At the sX-LDA level, YSc2InN4 (Cmmm, #65) (biaxial ε∥ = +0.5%, (001) plane) shows a calculated minimum vertical band gap of 1.606 eV, a strain energy of 0.742 meV atom⁻¹ and a mean in-plane stress σ∥ (positive = tensile) of 2.291 GPa. At the PET-MAD-S 1.6 (machine-learned potential) level, AgCu2I4 (P-42m, #111) (biaxial ε∥ = +1.2%, (001) plane) shows a strain energy of 0.786 meV atom⁻¹ and a mean in-plane stress σ∥ (positive = tensile) of 0.324 GPa. According to r2SCAN, Pt4Al (I4/m, #87) has an electronic DOS in a window of about ±0.4 eV centered on the Fermi energy of 0.861 states/eV per atom and a maximum zone-centre phonon frequency ω_max of the modelled cell of 230.0 cm⁻¹. According to GFN1-xTB (tight binding), ZnCdGa4O8 (F-43m, #216) has a vt (polycrystal) of 2.276 km/s and a ΘD (elastic) of 333.6 K. At the LDA (VWN) level, AuSn2In (I4/mmm, #139) (same cell size and shape as AuAg2In) shows a calculated bandgap energy of 0.0 eV. According to SevenNet-0 (machine-learned potential), KAgZn3S2O2 (Cm, #8) has a ΘD (elastic) of 240.7 K. At the r²SCAN+SOC level, Zr2MgIn (I4/mmm, #139) shows an E_f of -0.2 eV atom⁻¹. At the PBEsol level, K2GaCoO4 (Pm, #6) shows a magnetic moment of 0.0 μB/atom. According to r²SCAN+D3(BJ), Sc4S (R-3m) (at 0.5 GPa) has an electronic DOS in a window of about ±0.2 eV centered on the Fermi energy of 1.201 states/eV per atom. Experiment gives unstrained WO3 (P21/c) a band gap of 2.7 eV (indirect). At the HSE06 level, tungstia (Pm-3m, #221) ([001]–[110] shear strain: +6.75%) shows a calculated bandgap energy of 1.7 eV. According to r2SCAN, BaSr3Mg2P4 (Cm, #8) has a calculated bandgap energy of 1.5 eV. According to BEEF-vdW, V4Pt (C2/m, #12) has an E_f of -0.2 eV atom⁻¹. At the PBEsol level, dilithium sulfide (Pnma, #62) (-1.5% equibiaxial strain in (100), other strain components zero) shows a lowest Γ-point phonon frequency excluding acoustic modes (imaginary reported as negative) of 101.0 cm⁻¹, an average ε∞ of 4.605 and an orientationally averaged refractive index in the long-wavelength limit of 2.146. At the LAK level, Al2In2P2AsSb (P1) (remark: doubtful: it includes the strain energy of another functional's geometry) shows an alloy formation enthalpy from the I-4 parent compounds In4P2AsSb and Al4P2AsSb of 3.443 meV atom⁻¹. At the r2SCAN level, TaRu3Ge2 (P4/mmm) (-0.8% uniaxial strain along [001]) shows an electronic DOS in a window of about ±0.2 eV centered on the Fermi energy of 0.540 states/eV per atom and a uniaxial stress σ (positive in tension) of -1.888 GPa. At the r2SCAN level, orthorhombic CsPbBr3 (Pnma) (+0.8% uniaxial strain along [010]) shows a strain energy of 0.144 meV atom⁻¹ and a uniaxial stress σ (positive in tension) of 0.149 GPa. At the HSE12s level, TiAuNiAl (F-43m, #216) shows a calculated bandgap energy of 0.0 eV. According to PBEsol, HgGa4P4S (R3m, #160) (remark: doubtful) has an average ε∞ of 10.57, a directionally averaged lattice thermal conductivity κL at 300 K of 9.038 W/m-K, an in-plane (⊥ c) lattice thermal conductivity at 300 K of 12.31 W/m-K, a lattice thermal conductivity κL along c at 300 K of 2.494 W/m-K, an isotropic average of the lattice thermal conductivity tensor at 300 K in the absence of isotopic disorder of 9.480 W/m-K and an orientationally averaged refractive index in the long-wavelength limit of 3.251. At the r2SCAN level, GaAl2Sb3 (Immm, #71) (remark: without LO-TO splitting) shows a top zone-centre optical mode of 227 cm⁻¹. At the r2SCAN level, AuCuInGaTe2Se2 (P1) shows a Hill shear modulus of 19.54 GPa, a VRH Young's modulus of 51.55 GPa, an alloy formation enthalpy from the I-4 parent compounds AuCuInGaTe4 and AuCuInGaSe4 of 9.061 meV atom⁻¹, a Poisson's ratio νH in the Hill approximation of 0.319, an isotropic aggregate VP of 3.361 km/s and a vt (polycrystal) of 1.732 km/s. At the rVV10 level, YLu2F3Br6 (C2/m, #12) (uniaxial strain ∥ [001]: -0.5%) shows an atomic volume of 28 Å³ per atom. According to SG4, ordered Si2.5Ge0.5C2 (Cm, #8) (remark: doubtful: it includes the strain energy of another functional's geometry) has an E_f of 0.0 eV atom⁻¹. At the DSH level, C5H3ClN2O2 (P1, #1) (P = 6 GPa) shows a calculated minimum vertical band gap of 4.567 eV. According to LDA, 2H-tungsten(IV) selenide ([11-20]–[0001] shear strain: +1.5%) has a lowest Γ-point phonon frequency excluding acoustic modes (imaginary reported as negative) of 29.06 cm⁻¹.